formula  symmetry  system  method  remark  result
ScAl7N8  Cm  Cr on Sc's site, an ordered alloy  G0W0 from r2SCAN + r2SCAN relaxation energies  less sure for a partly filled d or f shell; an unsure finite-size correction; the carriers may be the host's own; a charge may not be stable; the host's gap may be too narrow; not converged with the cell's size; not checked against measurements  (3+/2+) CTL above the VBM 0.51 eV
monoclinic HfO$_2$  P2$_1$/c  P$_{Hf}$ center, N↑ − N↓ equivalent to 0 μB at q = +1 and 1 μB at q = 0, higher-lying local minimum at q = +1  DD-r2SCAN  one charge is never the lowest (negative U)  (+/0) CTL above the VBM 3.57 eV; (+/0) CTL below the CBM 3.01 eV
rutile tin(IV) oxide  -  Re dopant on a Sn site  G0W0 from r2SCAN + r2SCAN relaxation energies  spin-orbit coupling matters here, and is left out; less sure for a partly filled d or f shell; the host's gap may be too narrow; not converged with the cell's size; not checked against measurements  (3+/2+) CTL above the VBM 0.41 eV
Cr_i (intralayer) in free-standing monolayer 2H-WSe$_2$  -  -  r2SCAN+rVV10  the same atoms are lower as another defect; such values missed their lab check  (0/-) CTL above the VBM 1.64 eV; (0/-) CTL below the CBM 0.06 eV; vacuum-referenced (0/-1) charge transition level -3.70 eV
ZnInGaO$_4$  R3m  Ba$_{Zn}$ center  r2SCAN with HSE06 band edges + a polaron self-interaction correction  the host's gap may be too narrow  (+/0) CTL above the VBM 0.41 eV; (+/0) CTL below the CBM 2.62 eV
corundum (Al$_2$O$_3$)  -  Se$_{O}$ center, net spin 1 μB at charge +3 and 0 μB at charge +2, in a metastable form at charge +3 and +2  DFT-r2SCAN  one charge is never the lowest (negative U); this method missed its lab check  (3+/2+) CTL above the VBM 1.71 eV; (3+/2+) CTL below the CBM 5.44 eV
α-quartz SiO$_2$  -  F$_{i}$-H$_{i}$ pair, N↑ − N↓ equivalent to 1 μB at q = +1 and 0 μB at q = 0, higher-lying local minimum at q = +1  DFT-HSE06  one charge would lose its carrier to a band  (+/0) CTL above the VBM -0.10 eV; (+/0) CTL below the CBM 7.92 eV
4H-SiC  -  Ir$_{i}$ center, net spin moment: 1 μB for charge 0, 0 μB for charge -1  HISS  this method missed its lab check  (0/-) CTL above the VBM 2.33 eV; (0/-) CTL below the CBM 1.35 eV
B4C  Cm  interstitial Co  DD-RSH-CAM  a lower state may be missing; less sure for a partly filled d or f shell; this method missed its lab check  (2+/+) CTL above the VBM 1.38 eV; (2+/+) CTL below the CBM 2.64 eV; (+/0) CTL above the VBM 2.47 eV; (+/0) CTL below the CBM 1.54 eV; (0/-) CTL above the VBM 3.53 eV; (0/-) CTL below the CBM 0.49 eV
substitutional Ti on the S site in freestanding 1T-SnS$_2$ monolayer  -  -  dielectric-dependent range-separated hybrid r2SCAN  the same atoms are lower as another defect; such values missed their lab check  (+/0) CTL above the VBM 2.39 eV; (+/0) CTL below the CBM 1.20 eV; vacuum-referenced (+1/0) charge transition level -5.64 eV; (0/-) CTL above the VBM 2.59 eV; (0/-) CTL below the CBM 0.99 eV; vacuum-referenced (0/-1) charge transition level -5.43 eV
O adatom on a freestanding h-BN monolayer  -  -  r2SCAN+rVV10  the carrier is lower when delocalised; such values missed their lab check  (+/0) CTL above the VBM -1.81 eV; vacuum-referenced (+1/0) charge transition level -7.85 eV
wurtzite GaN  -  Cu$_{Ga}$ center  DFT-HSE06  less sure for a partly filled d or f shell; the host's gap may be too narrow; this method missed its lab check  (+/0) CTL above the VBM 0.34 eV; (+/0) CTL below the CBM 2.88 eV; (0/-) CTL above the VBM 1.04 eV; (0/-) CTL below the CBM 2.18 eV; (-/2-) CTL above the VBM 2.84 eV; (-/2-) CTL below the CBM 0.37 eV